Simulation summary

We ran r2SCAN+rVV10 on SnPbTl$_{2}$S$_{4}$ (Cc, no. 9) and found that its atomic volume is 27 Å^3/atom.